Computed values

DFT-r2SCAN gives Y2O2Te in No. 70 (evaluated at temperature T = 300 K) a lattice contribution to the thermal conductivity along a within one grain of size 100 nm of 4.0 W/m-K, a κL ∥ b (within one 100 nm grain) of 2.9 W/m-K and a lattice thermal conductivity κL of an individual 100 nm crystallite along the c axis of 4.1 W/m-K.

DFT-HSE06 predicts that AgFeCr4Se8 in F-43m has an optical dielectric constant of 11.9, a n of 3.46, a birefringence δ of 0.000, a reflectivity below the band gap of 0.304 and an electronic dipole polarizability of 55.8 Å³ per formula unit.

HSE06 + SOC predicts that GeSeS in No. 25 has an undoped electrical conductivity over relaxation time along the a axis at 600 K of 0.0019 ×10¹⁸ per Ω m s, an undoped electrical conductivity over relaxation time along the a axis at 900 K of 0.065 ×10¹⁸ per Ω m s, a b-axis electrical conductivity per relaxation time σ/τ of the undoped material at 600 K of 0.00068 ×10¹⁸ per Ω m s, a b-axis electrical conductivity per relaxation time σ/τ of the undoped material at 900 K of 0.025 ×10¹⁸ per Ω m s, an undoped electrical conductivity over relaxation time along the c axis at 600 K of 0.00068 ×10¹⁸ per Ω m s and an undoped electrical conductivity over relaxation time along the c axis at 900 K of 0.024 ×10¹⁸ per Ω m s.

r2SCAN+rVV10 predicts that ZrP2O6F2 in P-3m1 (remark: without LO-TO splitting) has a maximum zone-center phonon frequency (no LO-TO splitting) of 1154 cm⁻¹.

DFT-r2SCAN predicts that Ag2S in No. 63 has an average vibrational frequency of the silver atoms of 71 cm⁻¹ and an average vibrational frequency of the sulfur atoms of 231 cm⁻¹.

DFT-r2SCAN gives AgAuF2 in R-3m (remark: has imaginary modes) a softest phonon mode frequency (negative if unstable) of -14 cm⁻¹.

DFT-r2SCAN predicts that KNbSi2O7 in No. 100 has a conduction-band Fröhlich electron–phonon coupling constant of 4.43, an Eb (electron polaron) of 337 meV and a mean longitudinal optical phonon energy of 71 meV.

DFT-r2SCAN gives LaSc3(BO3)4 in No. 15 (evaluated at temperature T = 300 K) a lattice contribution to the thermal conductivity along a within one grain of size 100 nm of 2.7 W/m-K, a κL ∥ b (within one 100 nm grain) of 3.2 W/m-K and a lattice thermal conductivity κL of an individual 100 nm crystallite along the c axis of 2.1 W/m-K.